GaSbO4 (space group Cmmm), (100) surface by HSE06, as a correction to r²SCAN+rVV10 → ionization energy (HSE06) 9.44 eV, EA (HSE06) 6.39 eV
CdSb-type ZnAs, (001) surface plane, against: GaAs by HSE06, as a correction to r²SCAN+rVV10 (remark: about 0.4 eV less on a face of like energy) → ionization energy (HSE06) 4.81 eV, EA (HSE06) 3.90 eV
Li2SiF6 (space group P321), (11-20) surface by HSE06, as a correction to r²SCAN+rVV10 → ionization energy (HSE06) 10.40 eV, EA (HSE06) -0.74 eV
B2 Ni1 O6 Zr1 (space group R-3, #148), (01-12) surface plane, against: GaAs by HSE06, as a correction to r²SCAN+U (remark: about 1.9 eV less on a face of like energy) → ionization energy (HSE06) 8.77 eV, EA (HSE06) 3.60 eV
matlockite-type PbBrF, (001) surface plane by HSE06, as a correction to r²SCAN+rVV10 → ionization energy (HSE06) 7.57 eV, E_vac − E_CBM (HSE06, most stable face) 4.03 eV
indium chromium oxide (InCrO3) (space group R3c, #161), (11-20) surface plane by HSE06, as a correction to r²SCAN+rVV10 → ionization energy (HSE06) 6.73 eV, E_vac − E_CBM (HSE06, most stable face) 3.31 eV
magnesium zinc telluride (Mg2ZnTe3) (space group Cc, #9), (010) surface plane by HSE06, as a correction to r²SCAN+rVV10 → ionization energy (HSE06) 6.16 eV, EA (HSE06) 3.23 eV
As2 Ge1 Se4 (space group R-3m, #166), (0001) surface plane by HSE06, as a correction to r²SCAN+rVV10 → ionization energy (HSE06) 4.99 eV, E_vac − E_CBM (HSE06, most stable face) 4.27 eV
tetradymite (Bi2Te2S) (space group R-3m), (0001) surface by HSE06, as a correction to r²SCAN+rVV10 → ionization energy (HSE06) 5.24 eV, EA (HSE06) 4.57 eV
potassium neodymium niobium oxide (KNd2NbO6) (space group C2/m, #12), (001) surface plane by HSE06, as a correction to r²SCAN+rVV10 (remark: 4f levels left out) → ionization energy (HSE06) 5.14 eV, EA (HSE06) -0.01 eV
Cs1 F3 O1 V1 (space group Pbam, #55), (110) surface plane by HSE06, as a correction to r²SCAN+rVV10 → ionization energy (HSE06) 6.78 eV, E_vac − E_CBM (HSE06, most stable face) 2.45 eV
MgFe(CO3)2 (space group R-3), (10-14) surface by HSE06, as a correction to r²SCAN+rVV10 → ionization energy (HSE06) 5.97 eV, E_vac − E_CBM (HSE06, most stable face) 2.03 eV
Au1 O8 Rb1 Se2 (space group C2/m, #12), (001) surface plane, against: CdTe by HSE06, as a correction to r²SCAN+rVV10 → ionization energy (HSE06) 7.21 eV, EA (HSE06) 4.09 eV
O2 Te1 Y2 (space group I4/mmm, #139), (001) surface plane by HSE06, as a correction to r²SCAN+rVV10 → ionization energy (HSE06) 6.35 eV, E_vac − E_CBM (HSE06, most stable face) 4.69 eV
spinel CoCr2O4, (100) surface plane by HSE06, as a correction to r²SCAN+rVV10 (remark: about 0.6 eV less on a face of like energy) → ionization energy (HSE06) 5.41 eV, E_vac − E_CBM (HSE06, most stable face) 1.57 eV
Bi2S3 (space group Pnma), (100) surface by HSE06, as a correction to r²SCAN+rVV10 → ionization energy (HSE06) 6.00 eV, EA (HSE06) 4.14 eV
Al1 C1 N1 Si1 (space group P3m1, #156), (11-20) surface plane by HSE06, as a correction to r²SCAN+rVV10 → ionization energy (HSE06) 6.20 eV, E_vac − E_CBM (HSE06, most stable face) 1.77 eV
half-Heusler TiPtSn, (110) surface plane, against: CdTe by HSE06, as a correction to r²SCAN+rVV10 → ionization energy (HSE06) 4.87 eV, EA (HSE06) 3.56 eV
Se3 Te1 Zn4 (space group Pmm2, #25), (010) surface plane by HSE06, as a correction to r²SCAN+rVV10 → ionization energy (HSE06) 5.76 eV, E_vac − E_CBM (HSE06, most stable face) 3.69 eV
Ag2 Si1 Te4 Zn1 (space group I-42m, #121), (102) surface plane by HSE06, as a correction to r²SCAN+rVV10 (remark: about 0.6 eV less on a face of like energy) → ionization energy (HSE06) 5.22 eV, E_vac − E_CBM (HSE06, most stable face) 4.12 eV
barium lanthanum copper selenide (BaLaCuSe3) (space group Pnma, #62), (101) surface plane by HSE06, as a correction to r²SCAN+rVV10 (remark: about 0.9 eV less on a face of like energy) → ionization energy (HSE06) 5.88 eV, E_vac − E_CBM (HSE06, most stable face) 3.95 eV
zinc blende GeSi (space group F-43m, #216), (110) surface plane by HSE06, as a correction to r²SCAN → ionization energy (HSE06) 5.12 eV, EA (HSE06) 4.03 eV
Cl2 Dy1 H1 (space group P6_3/mmc, #194), (0001) surface plane by HSE06, as a correction to r²SCAN+rVV10 (remark: 4f levels left out) → ionization energy (HSE06) 7.83 eV, EA (HSE06) 2.46 eV
Cd5 O1 S4 (space group I-4m2, #119), (100) surface plane by HSE06, as a correction to r²SCAN+rVV10 → ionization energy (HSE06) 6.63 eV, EA (HSE06) 4.86 eV